MgLaSn (1 0 0) surface (I4/mmm), film 6.8 angstroms in thickness; r2SCAN; nearest-neighbor distance averaged over all atoms: 3.123 angstrom; extent of the slab's atomic coordinates along the surface normal: 4.684 angstrom; separation of the closest pair of atoms: 3.019 angstrom
ZrCd (1 1 0) surface (P4/nmm), film 6.5 angstroms in thickness; r2SCAN; nearest-neighbor distance averaged over all atoms: 3.060 angstrom; extent of the slab's atomic coordinates along the surface normal: 4.333 angstrom; separation of the closest pair of atoms: 3.046 angstrom
Cd2Zn3S4Se (1 0 0) surface (Imm2), film 7.9 angstroms in thickness; HSE06; nearest-neighbor distance averaged over all atoms: 2.358 angstrom; extent of the slab's atomic coordinates along the surface normal: 6.509 angstrom; separation of the closest pair of atoms: 2.292 angstrom
ScHfAu4 (1 1 0) surface (P4/mmm), film 9.9 angstroms in thickness; r2SCAN; nearest-neighbor distance averaged over all atoms: 2.845 angstrom; extent of the slab's atomic coordinates along the surface normal: 7.633 angstrom; separation of the closest pair of atoms: 2.812 angstrom